Calculated properties

Task: estimate the r2SCAN+U+rVV10 result for RbV$_{2}$Br$_{6}$ (space group No. 12).
Answer: calculated band gap 0.00 eV

Q: What does HSE give for RhAsSe (space group P213)?
A: The calculated band gap is 1.50 eV.